First-principles data

At the Boltzmann equation in the hybrid HSE06 level, Sb<sub>2</sub>SiO<sub>5</sub> [C2/c] shows a proportion of lattice thermal conductivity due to interband phonon tunnelling at 300 K (Boltzmann transport, HSE06) of 12.84 %, a highest-to-lowest directional ratio of lattice thermal conductivity κ<sub>l</sub> at 300 K obtained by solving the BTE with HSE06 of 2.21, a lowest principal lattice thermal conductivity (LTC) at 300 K from an HSE06 phonon BTE calculation of 2.14 W/mK, a mean relative phonon linewidth at 300 K (BTE, HSE06) of 2.48 % and an average lattice thermal conductivity at 300 K (HSE06) of 3.05 W/mK.
According to r²SCAN0, Ca<sub>2</sub>Li<sub>3</sub>SbO<sub>6</sub> [C2/m] has a heat of formation of -2.4 eV/atom.